| crystal | symmetry | functional | result |
|---|---|---|---|
| Ni2PdZn8 | C2/m | r2SCAN | Fermi-level density of states 0.25 per eV per atom |
| Ti₅Nb₅Si₆ | Amm2 | r2SCAN | N_3d(EF) of Ti in states/(eV·Ti atom) 0.98; N_4d(EF) of Nb in states/(eV·Nb atom) 1.00; N_3p(EF) of Si in states/(eV·Si atom) 0.091 |